Simulation summary

r2SCAN predicts that Ta₅Ru₃ (Cmmm, no. 65) has a cell parameter a of 6.383 Å, a cell parameter along the b axis of 8.992 Å, a lattice parameter c of 4.501 Å, a volumetric mass density of 15.53 g/cm3 and an avg. NN distance rNN of 2.737 Å.
r2SCAN predicts that Co2Zn2Ge (P-3m1) has a cell parameter a of 3.936 Å, a lattice parameter c of 4.944 Å, a volumetric mass density of 8.042 g/cm3 and an avg. NN distance rNN of 2.397 Å.